1. reaction Ni(CO)* → Ni* + CO* on Ni-terminated δ-Ni2Si(100) (axes b < a < c) precovered with 15.3 Si per nm², 1.05 nm² cell: optB88-vdW//rev-vdW-DF2 (remark: the same calculation in rev-vdW-DF2 missed its lab check on clean surfaces' barriers; the surface itself rearranges; the barrier may be far too high, as the path may not begin at the reactant's lowest pose) E_a,rev (from separately adsorbed products) 0.29 eV
2. Si(100)-(2×1), with one H on each dimer atom, band of the antisymmetric Mo-O stretch of O bonded to Mo (one mode per cell) at the reacting site after the step Si-H* + MoO2Cl2 → Si-MoO2Cl* + HCl, 1.2 nm² cell: DFT (PBEsol) (remark: not checked against measurements; another conformer than in r2SCAN+rVV10; the product may have lower forms; rough, from few k-points) IR intensity per cell summed over both in-plane directions 240 km/mol
3. the reaction Ir(acac)(CO)2* → Ir(CO)2* + acac* on Ir(211) precovered with 7.7 NH per nm², 1.82 nm² cell, acac: acetylacetonate: optB88-vdW//rev-vdW-DF2 (remark: the same calculation in rev-vdW-DF2 missed its lab check on clean surfaces' barriers; it may split as it lands) forward activation barrier from the adsorbed reactant 0.28 eV
4. NH2/NH-terminated β-Si3N4(0001) (6.0 NH2/nm², 6.0 NH/nm²), etch step (*N)2(*NH)Si(CH3) + HF(g) + H2O(g) → (*N)2SiF(CH3)···*NH2 + H2O(g) (HF adding across the Si-N back bond (to *NH), with H2O as the proton's relay), 1.50 nm² cell: r²SCAN+rVV10 (remark: a proton is already shared or passed in the adsorbed state) ZPE correction to E_a (adsorbed state → TS) 0.04 eV, zero-point correction ΔE_ZPE to the adsorption energy of the co-adsorbed reactant pair 0.18 eV